Simulation summary

RbAlSe2 [C2/c] by hybrid DFT (HSE06) → calculated least direct gap 3.71 eV
K7TaAs4 [Pmn21] by HSEsol → net magnetic moment 0.00 μB/atom
BaRh5 [P6/mmm] by DFT (r2SCAN) → density 10.05 g/cm³, energy above competing phases 111 meV/atom, cohesive energy 4.84 eV/atom, states at Fermi level 1.29 per eV per atom
Mn5F12 [P-1] by DFT (r2SCAN) → density 3.73 g/cm³, energy above competing phases 18 meV/atom, cohesive energy 4.43 eV/atom, states at Fermi level 0.15 per eV per atom
Be3Al2Si5C8 [P3m1], non-spin-polarized by DFT (r2SCAN) → density 3.04 g/cm³, cohesive energy 5.94 eV/atom
Gd3Ta4Ge4 [I4/mmm] by DFT (r2SCAN) → density 10.90 g/cm³, energy above competing phases 3 meV/atom, cohesive energy 6.04 eV/atom, states at Fermi level 0.24 per eV per atom
K3AcBr6 [P-6m2] by r²SCAN0 → formation energy -2.19 eV/atom
CrWF6 [R-3] by r²SCAN+rVV10 fit to orders, mean field → mean-field Curie temperature by the fit to orders 167 K